First-principles data

We ran PBEsol on rescaled r2SCAN geometries on diffusion of interstitial phosphorus in WC (#187) (at rest P takes a site of C and pushes that atom out) (remark: not checked against measurements; the small cell strains the interstitial, raising its energy; the small cell strains the saddle, raising its energy; the barrier within one plane is at rougher settings; one hop wasn't confirmed by a DFT saddle, so a barrier may be higher) and found that its migration barrier for diffusion within the (001) plane (without zero-point energy) is 1.80 eV and its migration barrier for diffusion within the (001) plane (with zero-point energy from r2SCAN) is 1.78 eV. When diffusion of interstitial fluorine in AlTi$_2$C (#194) is calculated with RPBE on rescaled r2SCAN geometries (remark: not checked against measurements), the migration barrier for diffusion within the (001) plane (without zero-point energy) is 0.86 eV and the migration barrier for diffusion within the (001) plane (with zero-point energy from r2SCAN) is 0.86 eV. We ran RPBE on rescaled r2SCAN geometries on diffusion of interstitial carbon in VSi$_2$ (#180) (remark: not checked against measurements; reaching this path from the most stable site may cost more; by separate channels that join only at a higher energy) and found that its migration barrier for diffusion within the (001) plane (without zero-point energy) is 0.89 eV and its migration barrier for diffusion within the (001) plane (with zero-point energy from r2SCAN) is 0.88 eV. When P migration by the interstitial mechanism in TaN (P-6m2) (at rest P takes a site of N and pushes that atom out) is calculated with DFT-r2SCAN (remark: not checked against measurements; the small cell strains the interstitial, raising its energy; the small cell strains the saddle, raising its energy; a lower path may have been missed), the migration barrier for diffusion within the (001) plane (without zero-point energy) is 3.90 eV and the migration barrier for diffusion within the (001) plane (with zero-point energy) is 3.87 eV.